Computed values

1. Ni2SnSb (nickel tin antimonide) in P-6m2, +2.4% biaxial (0001) strain at constant perpendicular cell length: MACE-MPA-0 (machine-learned potential) E_strain 14.90 meV/atom, average of the two in-plane principal stresses (tension taken as positive) 5.282 GPa
2. Sc4C2SSe in P-6m2: DFT-HSE06 mean atomic volume 16 Å³ per atom
3. Mn-Fe-In-Ga compound MnFeInGa in Pmmm: SevenNet-l3i5 (machine-learned potential) (remark: doubtful: it relaxed to a cell whose proportions differ from the given one's by over 8%) lowest zone-centre optic mode frequency (negative when imaginary) 66.39 1/cm
4. Y2IrSi (yttrium iridium silicide) in Amm2, ε_[001] = -1%, uniaxial: DFT-HSE06 calculated band gap 0.0 eV